Within r2SCAN+U, VCrLiO3 (space group No. 12) is found to have a magnetic moment per atom of 0.0 μ_B/atom. Within r2SCAN, NbMgO3 (space group No. 2) is found to have a magnetic moment per atom of 0.0 μ_B/atom. Ga2Fe (space group No. 139) was studied in r2SCAN, where its magnetic moment per atom equals 0.0 μ_B/atom. Ir2BeZnSr4O12 (space group No. 2) was studied in r2SCAN, where its magnetic moment per atom equals 0.0 μ_B/atom. ZnCu2Ba2Se4 (space group No. 70) was studied in r2SCAN+rVV10, where its magnetic moment per atom equals 0.0 μ_B/atom. C2SbH6Cl (space group No. 11) was studied in r2SCAN+rVV10, where its magnetic moment per atom equals 0.0 μ_B/atom. Within r2SCAN, Na2LiDyCl6 (space group R3) (remark: 4f moments left out) is found to have a magnetic moment per atom of 0.0 μ_B/atom. Fe2MnGe2 (space group No. 51) was studied in r2SCAN, where its magnetic moment per atom equals 0.0 μ_B/atom. ThKI4 (space group No. 15) was studied in r2SCAN+rVV10, where its magnetic moment per atom equals 0.0 μ_B/atom. Within r2SCAN+rVV10, PtO2 (space group Pa-3) is found to have a magnetic moment per atom of 0.0 μ_B/atom. Within r2SCAN, Mg2Pd4HgBi (space group P4/mmm) is found to have a magnetic moment per atom of 0.0 μ_B/atom. Within r2SCAN+rVV10, CuTl4KS3 (space group No. 8) is found to have a magnetic moment per atom of 0.0 μ_B/atom.